Calculated properties

| compound | symmetry | system | method | remark | result |
|---|---|---|---|---|---|
| MgLaAuAl(110) surface | F-43m | 10.2-Å-thick slab | revPBE | - | WF 3.0 eV |
| Zr4PtPd3Si4 | Pm | vanadium substituting for Zr (site 2 of 4), on 1 of 8 sublattice sites | PBE | doubtful: the moment doesn't fit the electron count, so bands are partly filled on this k-mesh | total magnetic moment per cell 0.772 Bohr magnetons; maximum local spin moment 0.885 Bohr magnetons |